Relaxed structures from a DFT study of the ligand transfer F* + BCl3 → Cl* + BFCl2, which hands Cl to the added Zn atom (originally bonded to 5 F) on ZnF2(110) with one added ZnF2 unit

They can include metastable forms and reference structures, such as a clean host or a free molecule. Learned potentials proposed many of the starting structures, and made any amorphous part.

A slab (98 F and 49 Zn atoms), relaxed in r2SCAN+rVV10 with the first 40 atoms held:
147
Lattice="13.2354 0 0 6.6177 12.4841 0 0 0 25" pbc="T T F"
F 0.038 0 6
F 6.654 0 6
F 6.655 3.121 6
F 13.273 3.121 6
F 6.655 6.242 6
F 13.272 6.242 6
F 6.656 9.364 6
F 13.272 9.363 6
F 4.474 1.561 6.997
F 11.092 1.561 6.997
F 4.474 4.682 6.997
F 11.091 4.682 6.997
F 4.474 7.803 6.997
F 11.091 7.803 6.997
F 11.091 10.924 6.997
F 17.709 10.924 6.997
Zn 6.56 1.561 7.133
Zn 13.178 1.561 7.133
Zn 6.56 4.682 7.133
Zn 13.178 4.682 7.133
Zn 6.56 7.803 7.133
Zn 13.178 7.803 7.133
Zn 6.56 10.924 7.133
Zn 13.178 10.924 7.133
F 2.024 1.561 7.246
F 8.642 1.561 7.245
F 8.642 4.682 7.246
F 15.259 4.682 7.246
F 8.642 7.803 7.246
F 15.259 7.803 7.245
F 8.642 10.924 7.246
F 15.259 10.924 7.246
Zn 3.267 0 7.311
Zn 9.885 0 7.311
Zn 3.267 3.121 7.311
Zn 9.884 3.121 7.311
Zn 9.884 6.242 7.311
Zn 16.502 6.242 7.311
Zn 9.884 9.363 7.311
Zn 16.502 9.363 7.311
F 13.079 6.256 8.543
F 13.079 9.35 8.543
F 13.077 0.001 8.557
F 6.46 3.121 8.557
F 13.078 3.129 8.558
F 6.461 6.246 8.56
F 6.462 9.361 8.56
F 13.078 12.478 8.558
F 10.023 0.004 9.261
F 3.405 3.119 9.261
F 10.024 3.141 9.263
F 3.376 6.249 9.266
F 10.034 6.274 9.289
F 10.034 9.332 9.289
F 16.611 9.358 9.266
F 10.024 12.465 9.263
F 1.319 1.561 10.422
F 7.936 1.561 10.422
F 7.934 4.684 10.442
F 14.559 4.676 10.411
F 7.934 10.923 10.442
F 14.559 10.931 10.412
Zn 3.306 1.559 10.543
Zn 9.924 1.563 10.543
Zn 13.227 6.218 10.504
F 7.942 7.803 10.487
F 14.543 7.803 10.511
Zn 13.227 9.388 10.504
Zn 6.617 0.013 10.564
Zn 6.618 3.124 10.56
Zn 13.235 3.109 10.565
Zn 3.309 4.678 10.554
Zn 9.923 4.701 10.583
Zn 6.619 6.243 10.561
Zn 16.547 7.803 10.557
Zn 6.62 9.363 10.561
Zn 9.923 10.905 10.583
Zn 16.544 10.928 10.554
Zn 6.617 12.482 10.56
F 5.293 1.563 10.671
F 11.911 1.559 10.672
F 5.287 4.678 10.654
F 11.923 4.676 10.67
F 5.289 7.803 10.657
Zn 9.931 7.803 10.681
F 11.951 7.803 10.741
F 11.923 10.93 10.67
F 18.522 10.928 10.655
F 3.2 0.025 11.83
F 9.818 3.097 11.83
F 3.199 3.13 11.856
F 9.848 6.204 11.915
F 16.462 6.241 11.858
F 9.847 9.402 11.915
F 16.462 9.366 11.857
F 16.435 12.476 11.856
F 13.481 6.129 12.526
F 13.482 9.476 12.526
F 0.124 0.016 12.558
F 6.804 0.02 12.567
F 6.743 3.106 12.558
F 13.422 3.102 12.567
F 6.685 6.216 12.554
F 6.686 9.39 12.554
F 11.351 7.803 13.609
Zn 13.429 7.803 13.561
F 11.266 10.993 13.747
Zn 3.372 0.033 13.782
Zn 3.305 3.137 13.81
Zn 9.986 3.089 13.782
F 11.265 4.611 13.75
Zn 3.408 6.235 13.802
Zn 16.64 9.372 13.802
Zn 16.545 12.47 13.81
F 11.209 1.539 13.883
F 4.591 1.585 13.884
F 4.575 4.653 13.918
Zn 9.926 6.192 13.942
F 4.601 7.804 13.946
F 8.735 7.803 13.882
Zn 9.925 9.414 13.942
F 17.811 10.951 13.919
Zn 6.667 1.548 13.999
Zn 13.285 1.573 13.998
Zn 6.682 4.657 13.99
Zn 13.261 4.683 14.002
Zn 6.712 7.803 13.978
F 15.385 7.802 14.042
Zn 6.683 10.949 13.991
Zn 13.261 10.922 14.001
F 8.75 1.53 14.135
F 2.132 1.59 14.134
F 8.738 4.575 14.058
F 8.74 11.033 14.059
F 15.342 4.744 14.158
F 15.341 10.863 14.159
F 13.182 0.022 15.134
F 6.568 3.099 15.134
F 13.219 3.155 15.149
F 6.61 6.231 15.104
F 13.138 6.455 15.105
F 13.139 9.15 15.105
F 6.614 9.374 15.105
F 13.214 12.45 15.149
Zn 11.723 7.804 15.728
F 10.469 6.378 15.796
F 10.47 9.231 15.795

A slab (1 B, 3 Cl, 98 F and 49 Zn atoms), relaxed in r2SCAN+rVV10 with the first 40 atoms held:
151
Lattice="13.2354 0 0 6.6177 12.4841 0 0 0 25" pbc="T T F"
F 0.038 0 6
F 6.654 0 6
F 6.655 3.121 6
F 13.273 3.121 6
F 6.655 6.242 6
F 13.272 6.242 6
F 6.656 9.364 6
F 13.272 9.363 6
F 4.474 1.561 6.997
F 11.092 1.561 6.997
F 4.474 4.682 6.997
F 11.091 4.682 6.997
F 4.474 7.803 6.997
F 11.091 7.803 6.997
F 11.091 10.924 6.997
F 17.709 10.924 6.997
Zn 6.56 1.561 7.133
Zn 13.178 1.561 7.133
Zn 6.56 4.682 7.133
Zn 13.178 4.682 7.133
Zn 6.56 7.803 7.133
Zn 13.178 7.803 7.133
Zn 6.56 10.924 7.133
Zn 13.178 10.924 7.133
F 2.024 1.561 7.246
F 8.642 1.561 7.245
F 8.642 4.682 7.246
F 15.259 4.682 7.246
F 8.642 7.803 7.246
F 15.259 7.803 7.245
F 8.642 10.924 7.246
F 15.259 10.924 7.246
Zn 3.267 0 7.311
Zn 9.885 0 7.311
Zn 3.267 3.121 7.311
Zn 9.884 3.121 7.311
Zn 9.884 6.242 7.311
Zn 16.502 6.242 7.311
Zn 9.884 9.363 7.311
Zn 16.502 9.363 7.311
F 6.457 0 8.547
F 13.076 3.139 8.54
F 13.074 9.34 8.531
F 19.694 12.483 8.546
F 6.463 3.126 8.557
F 6.463 6.245 8.561
F 13.086 6.255 8.556
F 6.464 9.356 8.557
F 10.02 0.013 9.254
F 3.376 3.152 9.266
F 10.026 3.155 9.269
F 3.335 6.249 9.291
F 10.044 6.273 9.297
F 10.037 9.32 9.292
F 16.584 9.319 9.269
F 10.02 12.461 9.256
F 1.316 1.539 10.38
F 7.936 1.577 10.422
F 7.932 10.907 10.441
F 14.555 10.951 10.368
Zn 3.306 1.563 10.517
Zn 9.919 1.571 10.548
Zn 13.231 3.087 10.507
F 7.938 4.693 10.455
F 14.541 4.687 10.495
Zn 13.212 6.218 10.523
F 7.941 7.795 10.492
Zn 13.226 9.409 10.469
Zn 16.543 10.926 10.516
Zn 6.616 12.467 10.548
Zn 6.615 0.027 10.551
F 11.903 1.54 10.632
Zn 6.616 3.135 10.563
Zn 3.305 4.699 10.615
Zn 9.921 4.711 10.606
Zn 6.611 6.243 10.567
F 14.521 7.791 10.592
Zn 16.536 7.776 10.629
Zn 6.61 9.351 10.557
Zn 9.917 10.9 10.583
F 18.523 10.919 10.628
F 11.912 10.951 10.629
F 5.294 1.574 10.652
F 5.287 4.682 10.653
F 11.928 4.668 10.689
F 5.283 7.794 10.655
Zn 9.927 7.794 10.692
F 11.956 7.81 10.773
F 3.198 0.028 11.814
F 3.217 3.099 11.845
F 9.826 3.105 11.847
F 16.474 9.404 11.829
F 16.425 12.473 11.839
F 9.852 9.392 11.92
F 9.885 6.211 11.95
F 16.492 6.226 11.952
F 13.397 2.973 12.484
F 13.426 9.598 12.459
F 6.722 12.456 12.549
F 6.797 0.061 12.555
F 6.744 3.132 12.567
F 13.343 6.134 12.624
F 6.694 6.218 12.566
F 6.68 9.361 12.553
Zn 13.314 7.914 13.445
F 11.358 7.835 13.666
F 11.25 10.998 13.746
Zn 3.352 0.021 13.769
Zn 3.343 3.111 13.8
Zn 9.968 3.103 13.804
Zn 13.274 4.489 13.803
F 11.285 4.61 13.794
F 15.252 7.873 13.765
Zn 16.59 9.378 13.781
Zn 16.54 12.472 13.792
F 11.192 1.532 13.86
F 4.599 1.564 13.888
F 4.545 7.834 13.943
F 8.743 7.781 13.945
Zn 9.911 9.403 13.947
F 17.793 10.942 13.908
Zn 13.276 1.464 13.986
Zn 6.668 1.577 14.007
F 15.278 4.627 13.99
F 4.547 4.658 13.965
Zn 6.669 4.678 14.005
Zn 3.314 6.245 13.994
Zn 10.006 6.231 14.017
Zn 6.679 7.783 13.978
Zn 6.659 10.891 13.991
F 8.715 11.014 14.02
Zn 13.25 10.99 13.968
F 8.744 1.542 14.134
F 2.127 1.565 14.116
F 8.771 4.628 14.116
F 15.319 10.89 14.147
F 13.115 9.18 15.016
F 6.588 3.12 15.146
F 13.163 3.064 15.067
F 6.571 6.237 15.129
F 6.614 9.336 15.12
F 19.781 12.433 15.151
F 13.208 12.479 15.156
F 13.57 6.224 15.363
F 10.748 6.503 15.802
F 10.39 9.375 15.834
Zn 11.74 8.105 16.108
Cl 16.046 6.656 16.37
B 14.22 6.191 16.62
Cl 14.053 4.663 17.497
Cl 13.379 7.634 17.634

A slab (1 B, 3 Cl, 98 F and 49 Zn atoms), relaxed in r2SCAN+rVV10 with the first 40 atoms held:
151
Lattice="13.2354 0 0 6.6177 12.4841 0 0 0 25" pbc="T T F"
F 0.038 0 6
F 6.654 0 6
F 6.655 3.121 6
F 13.273 3.121 6
F 6.655 6.242 6
F 13.272 6.242 6
F 6.656 9.364 6
F 13.272 9.363 6
F 4.474 1.561 6.997
F 11.092 1.561 6.997
F 4.474 4.682 6.997
F 11.091 4.682 6.997
F 4.474 7.803 6.997
F 11.091 7.803 6.997
F 11.091 10.924 6.997
F 17.709 10.924 6.997
Zn 6.56 1.561 7.133
Zn 13.178 1.561 7.133
Zn 6.56 4.682 7.133
Zn 13.178 4.682 7.133
Zn 6.56 7.803 7.133
Zn 13.178 7.803 7.133
Zn 6.56 10.924 7.133
Zn 13.178 10.924 7.133
F 2.024 1.561 7.246
F 8.642 1.561 7.245
F 8.642 4.682 7.246
F 15.259 4.682 7.246
F 8.642 7.803 7.246
F 15.259 7.803 7.245
F 8.642 10.924 7.246
F 15.259 10.924 7.246
Zn 3.267 0 7.311
Zn 9.885 0 7.311
Zn 3.267 3.121 7.311
Zn 9.884 3.121 7.311
Zn 9.884 6.242 7.311
Zn 16.502 6.242 7.311
Zn 9.884 9.363 7.311
Zn 16.502 9.363 7.311
F 13.082 6.258 8.539
F 13.076 9.352 8.546
F 6.466 3.118 8.559
F 13.08 3.126 8.555
F 6.47 6.244 8.558
F 6.463 9.365 8.558
F 13.092 12.477 8.562
F 19.708 12.483 8.558
F 9.993 0.027 9.273
F 3.391 3.116 9.262
F 10.003 3.114 9.277
F 3.358 6.25 9.266
F 10.028 6.251 9.267
F 10.031 9.364 9.282
F 16.597 9.363 9.266
F 10.002 12.454 9.271
F 1.316 1.556 10.44
F 14.553 4.673 10.421
F 14.547 10.924 10.447
Zn 3.299 1.553 10.545
F 7.932 1.568 10.479
F 7.926 4.67 10.475
Zn 13.222 6.22 10.497
F 7.929 7.819 10.475
F 14.536 7.813 10.517
Zn 13.217 9.388 10.512
F 7.935 10.914 10.479
Zn 16.536 10.938 10.543
Zn 6.615 0.015 10.572
F 5.281 1.552 10.644
Zn 9.92 1.575 10.621
Zn 6.598 3.122 10.565
Zn 13.223 3.105 10.557
Zn 9.918 4.647 10.591
Zn 3.301 4.677 10.554
F 5.276 4.684 10.631
Zn 6.615 6.244 10.553
F 5.276 7.805 10.632
Zn 9.924 7.831 10.593
Zn 16.537 7.806 10.558
Zn 6.599 9.366 10.561
Zn 9.921 10.909 10.622
F 18.515 10.932 10.635
Zn 6.614 12.478 10.561
F 11.911 1.549 10.661
F 11.919 4.676 10.65
F 11.945 7.807 10.733
F 11.919 10.932 10.671
F 9.841 6.242 11.786
F 3.224 0.026 11.858
F 3.212 3.126 11.86
F 9.891 3.095 11.928
F 16.462 6.243 11.859
F 9.905 9.378 11.935
F 16.462 9.371 11.857
F 16.438 12.456 11.875
F 13.462 6.149 12.51
F 6.624 6.24 12.541
F 0.102 0.005 12.563
F 6.753 0.011 12.583
F 6.634 3.09 12.561
F 13.389 3.103 12.554
F 6.628 9.393 12.557
F 13.399 9.456 12.56
Zn 13.371 7.789 13.596
F 11.243 4.753 13.721
Zn 9.844 6.213 13.73
Zn 3.355 0.018 13.813
Zn 9.917 0.002 13.829
Zn 3.292 3.126 13.814
F 8.668 4.62 13.822
Zn 3.368 6.236 13.805
F 11.283 7.683 13.787
F 8.687 7.813 13.815
Zn 16.61 9.377 13.802
F 11.202 1.541 13.919
F 11.242 10.959 13.852
F 4.571 1.573 13.954
Zn 6.659 1.553 14.021
Zn 13.263 1.56 13.996
Zn 9.998 3.145 13.996
F 4.545 4.656 13.951
Zn 6.638 4.658 13.972
Zn 13.243 4.672 13.957
F 4.561 7.804 13.977
Zn 6.661 7.804 13.976
F 15.344 7.809 14.032
Zn 9.926 9.378 13.989
Zn 6.664 10.94 13.997
Zn 13.249 10.929 14.012
F 17.784 10.954 13.959
F 8.731 1.531 14.124
F 2.109 1.579 14.11
F 15.317 4.737 14.129
F 8.733 10.998 14.063
F 15.31 10.862 14.15
F 13.197 0.011 15.142
F 6.609 3.117 15.143
F 13.224 3.158 15.121
F 6.608 6.229 15.097
F 13.117 6.419 15.088
F 6.606 9.366 15.112
F 13.103 9.129 15.154
F 13.211 12.45 15.169
F 9.648 6.199 15.82
F 10.402 9.015 15.843
Zn 11.835 7.778 15.966
Cl 10.351 3.66 16.44
B 9.896 5.414 16.952
Cl 11.535 6.297 17.684
Cl 8.615 5.459 18.168

A slab (1 Cl, 97 F and 49 Zn atoms), relaxed in r2SCAN+rVV10 with the first 40 atoms held:
147
Lattice="13.2354 0 0 6.6177 12.4841 0 0 0 25" pbc="T T F"
F 0.038 0 6
F 6.654 0 6
F 6.655 3.121 6
F 13.273 3.121 6
F 6.655 6.242 6
F 13.272 6.242 6
F 6.656 9.364 6
F 13.272 9.363 6
F 4.474 1.561 6.997
F 11.092 1.561 6.997
F 4.474 4.682 6.997
F 11.091 4.682 6.997
F 4.474 7.803 6.997
F 11.091 7.803 6.997
F 11.091 10.924 6.997
F 17.709 10.924 6.997
Zn 6.56 1.561 7.133
Zn 13.178 1.561 7.133
Zn 6.56 4.682 7.133
Zn 13.178 4.682 7.133
Zn 6.56 7.803 7.133
Zn 13.178 7.803 7.133
Zn 6.56 10.924 7.133
Zn 13.178 10.924 7.133
F 2.024 1.561 7.246
F 8.642 1.561 7.245
F 8.642 4.682 7.246
F 15.259 4.682 7.246
F 8.642 7.803 7.246
F 15.259 7.803 7.245
F 8.642 10.924 7.246
F 15.259 10.924 7.246
Zn 3.267 0 7.311
Zn 9.885 0 7.311
Zn 3.267 3.121 7.311
Zn 9.884 3.121 7.311
Zn 9.884 6.242 7.311
Zn 16.502 6.242 7.311
Zn 9.884 9.363 7.311
Zn 16.502 9.363 7.311
F 13.086 6.25 8.546
F 13.082 9.357 8.544
F 13.08 0.003 8.561
F 6.454 3.116 8.555
F 13.076 3.126 8.565
F 6.459 6.245 8.557
F 6.458 9.364 8.56
F 13.078 12.481 8.557
F 10.021 0.006 9.266
F 3.405 3.116 9.265
F 10.034 3.11 9.259
F 3.381 6.245 9.268
F 10.043 6.282 9.264
F 10.035 9.357 9.287
F 16.616 9.357 9.267
F 10.017 12.463 9.272
F 1.318 1.564 10.443
F 7.942 1.567 10.434
F 7.93 4.673 10.403
F 14.56 4.672 10.422
F 7.937 10.921 10.45
F 14.56 10.934 10.422
Zn 9.921 4.683 10.508
Zn 13.237 6.22 10.519
F 7.944 7.812 10.458
F 14.548 7.799 10.497
Zn 13.232 9.383 10.509
Zn 6.616 0.014 10.552
Zn 3.305 1.553 10.553
Zn 9.927 1.558 10.571
Zn 6.612 3.124 10.558
Zn 13.233 3.114 10.577
Zn 3.311 4.676 10.56
Zn 6.628 6.245 10.555
Zn 9.936 7.835 10.644
Zn 16.548 7.8 10.565
Zn 6.619 9.363 10.564
Zn 9.922 10.905 10.615
Zn 16.547 10.927 10.556
Zn 6.621 12.481 10.564
F 5.293 1.565 10.674
F 11.913 1.559 10.689
F 5.292 4.683 10.665
F 11.917 4.683 10.672
F 5.293 7.8 10.664
F 11.947 7.799 10.702
F 11.922 10.93 10.677
F 18.527 10.927 10.665
F 9.839 3.132 11.842
F 9.779 6.193 11.805
F 3.214 0.019 11.859
F 3.2 3.124 11.862
F 16.462 6.236 11.86
F 9.841 9.391 11.943
F 16.462 9.367 11.856
F 16.448 12.478 11.866
F 13.47 6.128 12.547
F 13.446 9.454 12.521
F 0.151 0.003 12.562
F 6.787 0.037 12.553
F 6.763 3.126 12.559
F 13.388 3.128 12.583
F 6.728 6.229 12.55
F 6.716 9.37 12.561
F 11.295 7.717 13.468
Zn 13.316 7.801 13.636
Zn 9.976 0.002 13.82
Zn 3.314 3.128 13.818
Zn 9.957 3.123 13.795
Zn 3.376 6.244 13.812
Zn 9.982 6.239 13.751
Zn 16.608 9.37 13.807
F 11.277 10.96 13.839
Zn 9.977 12.481 13.813
F 4.588 1.566 13.902
F 11.211 1.583 13.89
F 4.568 4.658 13.893
F 11.228 4.688 13.896
F 4.578 7.811 13.94
F 17.827 10.94 13.915
Zn 6.667 1.571 14.001
Zn 13.29 1.589 13.997
Zn 6.675 4.683 13.982
F 8.76 7.74 14.003
Zn 6.702 7.808 13.987
F 15.339 7.798 14.018
Zn 10.046 9.325 14.012
Zn 6.714 10.937 13.997
Zn 13.299 10.967 13.952
F 8.76 1.549 14.113
F 2.134 1.577 14.128
F 8.766 4.674 14.098
Zn 13.273 4.726 14.058
F 8.793 10.94 14.126
F 15.363 10.901 14.127
F 15.342 4.737 14.182
F 13.202 0.026 15.118
F 6.599 3.129 15.125
F 6.558 6.241 15.107
F 12.981 6.481 15.117
F 13.216 9.257 15.072
F 6.62 9.37 15.114
F 13.239 12.476 15.134
F 13.212 3.167 15.154
F 10.627 8.745 15.783
Zn 12.29 8.118 16.447
Cl 13.073 7.639 18.325

A slab (1 B, 3 Cl, 98 F and 49 Zn atoms), relaxed in r2SCAN+rVV10 with the first 40 atoms held:
151
Lattice="13.2354 0 0 6.6177 12.4841 0 0 0 25" pbc="T T F"
F 0.038 0 6
F 6.654 0 6
F 6.655 3.121 6
F 13.273 3.121 6
F 6.655 6.242 6
F 13.272 6.242 6
F 6.656 9.364 6
F 13.272 9.363 6
F 4.474 1.561 6.997
F 11.092 1.561 6.997
F 4.474 4.682 6.997
F 11.091 4.682 6.997
F 4.474 7.803 6.997
F 11.091 7.803 6.997
F 11.091 10.924 6.997
F 17.709 10.924 6.997
Zn 6.56 1.561 7.133
Zn 13.178 1.561 7.133
Zn 6.56 4.682 7.133
Zn 13.178 4.682 7.133
Zn 6.56 7.803 7.133
Zn 13.178 7.803 7.133
Zn 6.56 10.924 7.133
Zn 13.178 10.924 7.133
F 2.024 1.561 7.246
F 8.642 1.561 7.245
F 8.642 4.682 7.246
F 15.259 4.682 7.246
F 8.642 7.803 7.246
F 15.259 7.803 7.245
F 8.642 10.924 7.246
F 15.259 10.924 7.246
Zn 3.267 0 7.311
Zn 9.885 0 7.311
Zn 3.267 3.121 7.311
Zn 9.884 3.121 7.311
Zn 9.884 6.242 7.311
Zn 16.502 6.242 7.311
Zn 9.884 9.363 7.311
Zn 16.502 9.363 7.311
F 13.085 6.251 8.541
F 13.08 9.354 8.537
F 13.077 12.482 8.55
F 13.081 0.002 8.561
F 6.455 3.119 8.554
F 13.076 3.125 8.561
F 6.461 6.246 8.558
F 6.46 9.363 8.562
F 3.401 3.125 9.264
F 10.032 3.114 9.256
F 3.371 6.26 9.279
F 10.039 6.287 9.266
F 16.606 9.339 9.278
F 10.031 9.356 9.289
F 10.009 12.459 9.272
F 16.64 12.48 9.263
F 1.315 1.558 10.444
F 7.939 1.574 10.43
F 7.93 4.673 10.407
F 14.555 4.667 10.426
F 14.557 10.942 10.415
Zn 6.614 0.018 10.541
Zn 3.302 1.549 10.54
Zn 9.918 4.688 10.505
Zn 13.234 6.215 10.505
F 7.945 7.813 10.465
F 14.543 7.795 10.529
Zn 13.23 9.388 10.49
F 7.937 10.92 10.454
Zn 9.925 1.56 10.554
Zn 6.607 3.127 10.557
Zn 13.231 3.109 10.569
Zn 3.31 4.687 10.566
Zn 6.626 6.247 10.556
Zn 16.547 7.798 10.625
Zn 6.617 9.363 10.566
Zn 9.919 10.899 10.624
Zn 16.546 10.914 10.562
Zn 6.618 12.477 10.567
F 5.29 1.569 10.66
F 11.912 1.555 10.681
F 5.295 4.686 10.667
F 11.912 4.677 10.658
F 5.298 7.8 10.679
Zn 9.936 7.842 10.65
F 11.944 7.796 10.698
F 11.915 10.939 10.656
F 18.529 10.924 10.666
F 9.833 0.008 11.843
F 3.203 3.109 11.844
F 9.842 3.135 11.839
F 9.781 6.196 11.812
F 3.216 0.015 11.865
F 16.474 6.212 11.893
F 16.472 9.388 11.887
F 9.85 9.39 11.963
F 6.759 0.061 12.541
F 13.416 6.102 12.531
F 13.398 9.482 12.484
F 6.756 3.128 12.563
F 13.362 3.108 12.579
F 6.763 6.226 12.555
F 6.749 9.379 12.567
F 6.77 12.482 12.571
F 11.293 7.717 13.476
Zn 13.315 7.806 13.556
Zn 9.98 0.019 13.79
Zn 3.314 3.107 13.79
Zn 9.949 3.132 13.788
Zn 9.966 6.242 13.754
F 4.6 7.81 13.834
Zn 9.962 12.463 13.817
F 4.581 1.548 13.911
F 11.21 1.594 13.899
F 4.565 4.632 13.897
F 11.22 4.697 13.921
Zn 3.373 6.244 13.883
F 15.305 7.793 13.881
Zn 16.603 9.37 13.875
F 11.271 10.948 13.881
Zn 13.301 10.994 13.916
F 17.83 10.965 13.913
Zn 6.66 1.583 14.005
Zn 13.285 1.577 14.005
Zn 6.66 4.688 13.984
Zn 13.268 4.698 14.019
Zn 6.689 7.81 13.968
Zn 6.705 10.929 14.004
F 15.345 10.957 14.042
F 2.125 1.559 14.127
F 8.753 1.564 14.103
F 8.756 4.679 14.108
F 15.315 4.681 14.111
F 8.767 7.751 14.062
Zn 10.07 9.31 14.059
F 8.796 10.913 14.169
F 13.271 9.272 15.007
F 6.622 0 15.133
F 13.208 0.016 15.133
F 6.596 3.138 15.138
F 6.534 6.251 15.112
F 13.008 6.495 15.104
F 6.583 9.358 15.126
F 13.2 3.164 15.157
F 10.72 8.67 15.834
Zn 12.435 8.081 16.371
Cl 16.484 6.279 16.481
Cl 16.455 9.38 16.461
B 16.478 7.835 17.318
Cl 13.636 7.811 18.104
F 16.716 7.847 18.592

A slab (1 B, 3 Cl, 98 F and 49 Zn atoms), relaxed in r2SCAN+rVV10 with the first 40 atoms held:
151
Lattice="13.2354 0 0 6.6177 12.4841 0 0 0 25" pbc="T T F"
F 0.038 0 6
F 6.654 0 6
F 6.655 3.121 6
F 13.273 3.121 6
F 6.655 6.242 6
F 13.272 6.242 6
F 6.656 9.364 6
F 13.272 9.363 6
F 4.474 1.561 6.997
F 11.092 1.561 6.997
F 4.474 4.682 6.997
F 11.091 4.682 6.997
F 4.474 7.803 6.997
F 11.091 7.803 6.997
F 11.091 10.924 6.997
F 17.709 10.924 6.997
Zn 6.56 1.561 7.133
Zn 13.178 1.561 7.133
Zn 6.56 4.682 7.133
Zn 13.178 4.682 7.133
Zn 6.56 7.803 7.133
Zn 13.178 7.803 7.133
Zn 6.56 10.924 7.133
Zn 13.178 10.924 7.133
F 2.024 1.561 7.246
F 8.642 1.561 7.245
F 8.642 4.682 7.246
F 15.259 4.682 7.246
F 8.642 7.803 7.246
F 15.259 7.803 7.245
F 8.642 10.924 7.246
F 15.259 10.924 7.246
Zn 3.267 0 7.311
Zn 9.885 0 7.311
Zn 3.267 3.121 7.311
Zn 9.884 3.121 7.311
Zn 9.884 6.242 7.311
Zn 16.502 6.242 7.311
Zn 9.884 9.363 7.311
Zn 16.502 9.363 7.311
F 13.086 6.252 8.545
F 13.082 9.356 8.547
F 13.082 0.002 8.56
F 6.458 3.117 8.556
F 13.077 3.125 8.561
F 6.463 6.243 8.557
F 6.46 9.364 8.56
F 13.084 12.479 8.56
F 10.011 0.013 9.268
F 3.401 3.117 9.264
F 10.016 3.115 9.268
F 3.373 6.247 9.267
F 10.035 6.264 9.265
F 10.032 9.36 9.283
F 16.609 9.357 9.266
F 10.012 12.463 9.271
F 1.317 1.563 10.442
F 7.923 4.672 10.447
F 14.56 4.671 10.419
F 14.556 10.927 10.434
Zn 3.302 1.557 10.549
F 7.935 1.567 10.453
Zn 13.231 6.22 10.513
F 7.934 7.812 10.465
F 14.546 7.805 10.503
Zn 13.227 9.383 10.517
F 7.935 10.922 10.458
Zn 16.544 10.926 10.547
Zn 6.616 0.011 10.562
Zn 9.923 1.564 10.588
Zn 6.604 3.121 10.557
Zn 13.229 3.112 10.57
Zn 3.307 4.677 10.556
Zn 9.918 4.669 10.551
Zn 6.619 6.247 10.555
F 5.285 7.804 10.649
Zn 9.931 7.832 10.619
Zn 16.543 7.801 10.563
Zn 6.613 9.365 10.566
Zn 9.921 10.913 10.611
Zn 6.617 12.481 10.563
F 5.288 1.558 10.662
F 11.912 1.556 10.68
F 5.285 4.684 10.652
F 11.918 4.679 10.666
F 11.946 7.803 10.709
F 11.921 10.93 10.677
F 18.523 10.927 10.655
F 9.799 6.219 11.794
F 3.218 0.029 11.857
F 3.213 3.128 11.867
F 9.854 3.108 11.879
F 16.469 6.236 11.864
F 9.849 9.393 11.923
F 16.468 9.363 11.861
F 16.443 12.461 11.859
F 13.485 6.138 12.529
F 13.438 9.453 12.547
F 0.135 0.002 12.562
F 6.775 0.027 12.567
F 6.691 3.108 12.561
F 13.404 3.116 12.574
F 6.653 6.243 12.555
F 6.682 9.374 12.565
F 11.295 7.739 13.534
Zn 13.321 7.792 13.634
Zn 9.971 6.249 13.748
Zn 3.361 0.012 13.811
Zn 3.31 3.13 13.82
F 11.246 4.702 13.771
Zn 3.358 6.238 13.812
Zn 16.615 9.359 13.808
F 11.274 10.979 13.822
Zn 16.573 12.468 13.809
F 11.211 1.542 13.889
F 4.588 1.579 13.944
Zn 9.979 3.122 13.872
F 4.564 4.663 13.947
F 8.728 4.677 13.935
F 8.737 7.767 13.934
F 17.816 10.931 13.933
Zn 6.671 1.565 14.013
Zn 13.28 1.574 13.991
Zn 6.665 4.677 13.954
Zn 13.259 4.706 14.019
F 4.576 7.791 13.989
Zn 6.698 7.799 13.997
F 15.337 7.8 14.036
Zn 10.006 9.354 13.973
Zn 6.7 10.933 13.998
Zn 13.284 10.952 13.979
F 8.747 1.521 14.091
F 2.126 1.581 14.127
F 15.347 10.875 14.143
F 8.771 10.97 14.089
F 15.33 4.729 14.175
F 13.202 0.017 15.128
F 6.662 3.137 15.137
F 13.182 3.158 15.14
F 6.656 6.219 15.128
F 12.999 6.452 15.094
F 13.185 9.213 15.131
F 6.62 9.364 15.123
F 13.234 12.467 15.154
F 10.537 8.926 15.78
F 9.97 6.005 16.018
Zn 12.126 8.044 16.356
Cl 10.082 3.391 16.496
B 9.604 5.048 16.874
Cl 12.336 7.139 18.248
Cl 8.718 5.437 18.278
